Calculated properties

Q: What does WC give for the (101) surface plane of TaNb4Mn5 (P4/mmm) (5.9 Å thick film)?
A: The work function Φ is 3.38 eV.

Task: estimate the TM result for the (110) surface plane of Ba3Au (Cmcm) (8.4 Å thick film).
Answer: work function Φ 2.36 eV

Task: estimate the mBEEF result for the (010) surface plane of Sc2HfNiCu2Al3 (Amm2) (6.0 Å thick film).
Answer: work function Φ 3.50 eV

Q: What does DFT (r2SCAN) give for the (110) surface plane of Pt3Cu (P4/mmm) (5.8 Å thick film)?
A: The work function Φ is 5.43 eV.

Q: What does vdW-DF give for the (110) surface plane of VInF3 (C2/m) (11.1 Å thick film)?
A: The work function Φ is 3.74 eV.

Task: estimate the r2SCAN+SOC result for the (101) surface plane of Zr4CoGa (P4/mcc) (4.1 Å thick film).
Answer: work function Φ 3.60 eV

Q: What does SG4 give for the (0001) surface plane of Ni3AuBi8 (R-3) (11.2 Å thick film) (remark: doubtful: the cells may differ in a second way, such as a distortion that only some of them made, so their differences needn't come from the stated change)?
A: The work function Φ is 3.92 eV.

Q: What does SOGGA give for the (010) surface of Sc3GeTe2 (C2/c) (18.1 Å film)?
A: The work function Φ is 3.59 eV.

Task: estimate the HSE12s result for the (10-11) surface plane of copper germanide (Cu3Ge) (P63/mmc) (12.2 Å thick film).
Answer: work function Φ 4.36 eV
Measurements on Cu3Ge (ε1, orthorhombic, Pmmn) find a work function of 4.47 eV (film, epitaxial on c-plane sapphire, average, calibrated against HOPG, KPFM).

Q: What does DFT (r2SCAN) give for the (101) surface of Nb4CrSi3 (I4/mcm) (10.9 Å film)?
A: The work function Φ is 4.08 eV.

Q: What does DFT (r2SCAN) give for the (100) surface plane of ScRhPtSn (I-4m2) (6.3 Å thick film)?
A: The work function Φ is 3.99 eV.

Q: What does DFT (r2SCAN) give for the (10-10) surface of Cs2BiF6 (P-3m1) (22.4 Å film)?
A: The work function Φ is 5.10 eV.

Q: What does DFT (PBEsol) give for the (11-20) surface of Mg3La2Zn3 (R3m) (7.5 Å film)?
A: The work function Φ is 3.48 eV.

Q: What does hybrid DFT (HSE06) give for the (10-10) surface of Ti3TaNb2Ru6 (P-3m1) (3.8 Å film)?
A: The work function Φ is 3.99 eV.

Task: estimate the rMS-RPBEl result for the (100) surface plane of Ba3AuAg3 (C2/m) (11.2 Å thick film).
Answer: work function Φ 2.17 eV

Task: estimate the MS-PBEl result for the (10-11) surface plane of FePt4 (R-3m) (9.4 Å thick film).
Answer: work function Φ 5.30 eV